compound	symmetry	case	functional	remark	result
rhombohedral Br6In2Pb	R3, rhombohedral	zinc-on-indium substitution (site 1 of 2), 1 out of 8	DFT (LDA)	doubtful: it includes the strain energy of another functional's geometry	substitution energy 0.79 eV
tetragonal TaW4	I4/m, tetragonal	(100) facet, film thickness 10.7 Å	hybrid DFT (HSE06)	-	computed band gap 0.00 eV
monoclinic AgCu2O4	C2/c, monoclinic	nitrogen-on-oxygen substitution, 1 out of 16	DFT-PBEsol	-	density of states within about 0.4 eV of the Fermi level 0.390 states/eV per atom
trigonal Ca3Ga3PtSn2	P31m, trigonal	-	mBEEF	-	density of states within about 0.4 eV of the Fermi level 0.363 states/eV per atom